Within HSE06, O_i close to the Si(111)–SiO2 boundary (0.6 Å on the Si side of interface 1, coordinated by 2 Si at charge 0 and by 2 Si at charge -2) (remark: one site in one model; one charge is only metastable; its rebonding leaves an atom further out short of a bond; its depth differs with its charge; this method missed its lab check) is found to have a -1/-2 CTL with respect to the VBM of Si of 1.24 eV, an Ec − E(-1/-2), Si of -0.12 eV, a Fermi level above the amorphous SiO2 VBM at which charge states -1 and -2 have equal formation energy of 4.74 eV and a thermodynamic transition level (-1/-2), energy below the conduction band minimum of amorphous SiO2 of 2.73 eV.

Within r2SCAN, a V_Si(H)_4 complex in the near-interface region of HfO2 on Si(001) (3.1 Å into the silicon from its upper (001) interface with HfO2 (interface 1)) (remark: one site in one model; its depth differs with its charge; the same calculation in HSE06 missed its lab check) is found to have a +2/+1 CTL with respect to the VBM of Si of 0.08 eV and a +1/0 CTL with respect to the VBM of Si of 0.21 eV.